{"compound": "TiCl3⁺ + H + 2e⁻ channel in electron ionization of gaseous TiHCl3", "method": "B2GP-PLYP-D3(BJ)//ωB97X-D3(BJ)", "remark": "not checked against measurements", "thermochemical threshold energy at 0 K [eV]": 10.92}